Computed values

r²SCAN+rVV10 predicts that WRe2I9 in P21/m has a highest magnetic moment on any atom of 0.25 μ_B, a net magnetization of 0.00 T and an energy change from FM to the most stable non-FM ordering of -9 meV per magnetic atom.
r2SCAN gives Ba$_4$ZnInNb$_2$O$_{12}$ in P4/mmm a highest magnetic moment on any atom of 0.13 μ_B, a net magnetization of 0.04 T, a modulus of the electron spin polarization P(E$_F$) of 82 % and an energy change from FM to the most stable non-FM ordering of 24 meV per magnetic atom.
r²SCAN+rVV10 gives CuNiZrTe$_2$ in P3m1 (remark: the magnetic order is undecided) a highest magnetic moment on any atom of 0.16 μ_B, a net magnetization of 0.00 T, a modulus of the electron spin polarization P(E$_F$) of 0.00 % and an energy change from FM to the most stable non-FM ordering of -1 meV per magnetic atom.
r²SCAN+rVV10 gives VS$_2$ in P-62c a highest magnetic moment on any atom of 0.93 μ_B, a net magnetization of 0.00 T and an energy change from FM to the most stable non-FM ordering of -2 meV per magnetic atom.